Simulation summary

Within DFT (LDA), ordered ZnS₀.₅Te₀.₅ in #156 (P3m1 order with 38% unlike pairs) is found to have a formation energy from the elements of -0.60 eV/atom.
SnReS₂Se₂ in #156 was studied in PBE+D3(BJ), where its formation energy from the elements equals -0.15 eV/atom.